Calculated properties

GaLa2N3 (space group #15), (001) surface plane, film 17.8 angstroms in thickness by r2SCAN+D3(BJ)-ATM+SOC → ionisation energy 4.00 eV
GdNiGa (space group P-62m) by DFT-PBEsol → E_f -0.64 eV atom⁻¹
CuGa2AsSe2 (space group Cmc21) by HSEsol → calculated min. direct gap 0.829 eV
SnIrSr5N2 (space group #123), neutral Ir antisite on the Sn site, 36-atom supercell, elemental reference states by DFT-PBEsol (remark: not the ground state) → energy of formation 3.04 eV
L12 TaRh3 (space group Pm-3m), Mo substituting for Rh, 1 in 24 by PBEsol+DMFT → maximum dynamically screened moment of a d shell in the paramagnetic state 0.203 μ_B, largest instantaneous d-shell magnetic moment 1.737 μ_B
Pd2Pt4V (space group #12), (110) surface plane, film 3.5 angstroms in thickness by rev-vdW-DF2 → electronic DOS in a window of about ±0.2 eV centered on the Fermi energy 0.923 states/eV per atom
SnGaPtBaGe (space group #39) by optB88-vdW → electronic DOS in a window of about ±0.4 eV centered on the Fermi energy 0.366 states/eV per atom
CaLaNiCu (space group Amm2), (010) surface, 3.9 Å film by DFT-PBEsol (remark: doubtful) → electronic DOS in a window of about ±0.2 eV centered on the Fermi energy 0.801 states/eV per atom